Calculated properties

triclinic BaH$_{2}$SiP$_{4}$O$_{14}$ (P-1, triclinic) by HSE06 -> theoretical minimum direct band gap 7.86 eV, theoretical band gap with SOC 7.86 eV
BaAgCrTe3 (P21/m) by r2SCAN+rVV10 -> density of states effective mass for electrons 1.1 m_e, effective density of states for electrons at T = 300 K 3e+19 cm^-3, gap to the next-higher conduction band in the same spin channel 0.26 eV, effective mass of a hole (m*$_{h}$) 0.45 m_e, density of states effective mass of holes 0.61 m_e, effective density of states in the valence band at 300 K 1.2e+19 cm^-3
triclinic CuAgF$_{5}$ (P-1, triclinic) by r2SCAN+U -> average Bader volume of Ag 14.4 Å³, average Bader volume of Cu 8.2 Å³, average Bader volume of F 14.4 Å³
Rb3Ag2HgCl9 (P-3m1) by r2SCAN+rVV10 -> wavelength of the dip in reflectivity 590 nm, reflectance at the local minimum of the reflection spectrum 1 %
tetragonal GaZr$_{2}$Sb$_{3}$ (P-4m2, tetragonal) by r2SCAN -> CIELAB lightness L* 73, CIELAB red-green coordinate a* 0.00, b* (CIELAB color) -5, CIELAB chroma C* 5
monoclinic Al$_{4}$MgO$_{7}$ (C2/c, monoclinic) by r2SCAN -> electric field gradient V$_{zz}$ at Mg -0.95 ×10²¹ V/m², magnesium electric field gradient (EFG) asymmetry parameter 0.33, size of the Mg NMR quadrupolar coupling C$_{Q}$ 4.59 MHz, max. NQR freq. (Mg) 1.35 MHz
tetragonal Cu$_{2}$TaHfSi$_{4}$ (P4mm, tetragonal) by r2SCAN -> E$_{form}$ -0.42 eV per atom
orthorhombic InSrK$_{2}$Cl$_{5}$ (Cmc2$_{1}$, orthorhombic) by r2SCAN+rVV10 -> potassium 3p occupation number per atom 6.0, VBM-referenced center of mass of the occupied K 3p partial DOS -12.62 eV, indium 5s occupation number per atom 1.9, VBM-referenced center of mass of the occupied In 5s partial DOS -2.06 eV, indium 5p occupation number per atom 0.8, chlorine 3p occupation number per atom 5.7
trigonal Cs$_{3}$Sb$_{2}$I$_{9}$ (cesium antimony iodide) (P-3m1, trigonal) by r2SCAN+rVV10 -> bulk modulus K 14 GPa
monoclinic VFeSe$_{2}$ (P2$_{1}$/c, monoclinic) by r2SCAN+rVV10 -> iron 3d occupation number per atom 6.6, VBM-referenced center of mass of the occupied Fe 3d partial DOS -3.24 eV, vanadium 3d occupation number per atom 3.9, VBM-referenced center of mass of the occupied V 3d partial DOS -2.04 eV, selenium 4p occupation number per atom 4.6, VBM-referenced center of mass of the occupied Se 4p partial DOS -3.74 eV
monoclinic PdSe$_{2}$O$_{5}$ (C2/c, monoclinic) by r2SCAN+rVV10 -> average Bader volume of Pd 17.4 Å³, average Bader volume of Se 14.2 Å³, average Bader volume of O 13.7 Å³
monoclinic CrInBi$_{2}$O$_{6}$ (P2$_{1}$/c, monoclinic) by r2SCAN+U shifted to the HSE06 gap -> refractive index for 589 nm light polarised parallel to the b-axis 2.49, refractive index at 589 nm at 45° to the c axis 2.51, RI at 589 nm (vibration direction 10° from a) 2.52
K2PbPaS4 (P2/m) by HSE06 -> theoretical band gap E$_{g}$ 2.14 eV
monoclinic Mn$_{3}$CaP$_{2}$ (C2/m, monoclinic) by r2SCAN -> free-carrier plasma frequency 1.63 eV, RMS Fermi velocity 2.61 ×10⁵ m/s, ρ$_{0λ}$ product 50.6 ×10⁻¹⁶ Ω m², minimum plasma frequency 0.34 eV, largest principal value of ω$_{p}$ 2.75 eV, figure of merit ρλ along the optimal transport axis 18.0 ×10⁻¹⁶ Ω m²
tetragonal CuRuY$_{2}$C (P4/mmm, tetragonal) by r2SCAN -> interband contribution to ε$_{2}$ at 3 eV 9.2, interband contribution to ε$_{2}$ at 5 eV 7.6
orthorhombic RbMgPO$_{4}$ (rubidium magnesium phosphate) (Pnma, orthorhombic) by r2SCAN -> hole effective mass along b 1.9 m_e, hole eff. mass (c direction) 2.1 m_e, hole effective mass along a 50 m_e
triclinic Mo$_{4}$CoK$_{4}$O$_{15}$ (P-1, triclinic) by r2SCAN+U -> 44 component of the elastic stiffness tensor in Voigt notation 24.0 GPa, 55 component of the elastic stiffness tensor in Voigt notation 16.7 GPa, 66 component of the elastic stiffness tensor in Voigt notation 16.6 GPa, 14 component of the elastic stiffness tensor in Voigt notation 0.1 GPa, 15 component of the elastic stiffness tensor in Voigt notation -0.1 GPa, 16 component of the elastic stiffness tensor in Voigt notation 0.2 GPa
triclinic C$_{36}$H$_{26}$S$_{4}$ (P-1, triclinic) by r2SCAN+rVV10 -> volume 9.9 Å^3/atom
tetragonal SnGaCuNiLa (P4/nmm, tetragonal) by r2SCAN -> copper 3d occupation number per atom 9.7, barycentre of the filled part of the Cu 3d band referenced to the Fermi energy -3.07 eV, gallium 4s occupation number per atom 1.2, barycentre of the filled part of the Ga 4s band referenced to the Fermi energy -6.39 eV, gallium 4p occupation number per atom 2.2, barycentre of the filled part of the Ga 4p band referenced to the Fermi energy -2.71 eV
Lu2CCl2 (R-3m) by HSE06 -> theoretical band gap E$_{g}$ 1.70 eV
Ti5S8 (Cm) by r2SCAN+rVV10 -> volume 18.1 Å^3/atom
beta-Mg2P2O7 (C2/m) by r2SCAN -> average Bader volume of Mg 4.9 Å³, average Bader volume of P 2.6 Å³, average Bader volume of O 14.6 Å³
V3CSb (Cmcm) by r2SCAN -> E$_{form}$ -0.36 eV per atom
tetragonal InZn$_{2}$Rh$_{4}$Hf (P4/mmm, tetragonal) by r2SCAN -> CIELAB lightness L* 77, CIELAB red-green coordinate a* 0.00, b* (CIELAB color) 0.00, CIELAB chroma C* 0.00
orthorhombic Ir$_{4}$RhFe (Pmmm, orthorhombic) by r2SCAN -> magnetization 0.35 T, spin polarization of the density of states at the Fermi level -4 %
Rb3LuV2O8 (P-3m1) by r2SCAN -> volume 17.1 Å^3/atom
selenate jarosite KFe$_{3}$Se$_{2}$O$_{14}$H$_{6}$ by r2SCAN+U -> total magnetic moment per atom 0.19 μB/atom
rhombohedral TiYN$_{2}$ (R-3m, rhombohedral) by r2SCAN -> electric field gradient V$_{zz}$ at N -0.36 ×10²¹ V/m², nitrogen electric field gradient (EFG) asymmetry parameter 0.00, size of the N NMR quadrupolar coupling C$_{Q}$ 0.176 MHz, max. NQR freq. (N) 0.132 MHz
CaLaMg (I4mm) by r2SCAN -> hyperbolic bandwidth 0.00 eV, mean imaginary dielectric constant ε₂ due to interband transitions at wavelengths of 800 to 2500 nm 45
triclinic C$_{15}$H$_{14}$Br$_{2}$O$_{4}$ (P-1, triclinic) by r2SCAN+rVV10 -> E$_{form}$ -0.23 eV per atom
FeOCl-type zirconium nitride bromide by r2SCAN+rVV10 shifted to the HSE06 gap -> index of refraction for a-polarized light (589 nm) 2.55, refractive index for 589 nm light polarised parallel to the b-axis 2.42, RI at 589 nm (along c) 2.20
triclinic C$_{14}$H$_{18}$O$_{10}$S$_{2}$ (P-1, triclinic) by r2SCAN+rVV10 -> carbon 2p occupation number per atom 2.6, VBM-referenced center of mass of the occupied C 2p partial DOS -4.79 eV, hydrogen 1s occupation number per atom 0.6, VBM-referenced center of mass of the occupied H 1s partial DOS -5.27 eV, oxygen 2p occupation number per atom 4.7, VBM-referenced center of mass of the occupied O 2p partial DOS -3.40 eV